diamond cubic Si in Fd-3m, substitutional cadmium dopant, charge +1, spin 3/2, about Td symmetry, nucleus: Si with 4 Si at 2.35 to 2.36 Å, 9.73 Å from the atom with the most spin, mean of 12 alike | r2SCAN on HSE06 geometries | net spin on the atom (in its Voronoi cell): 0.011 electrons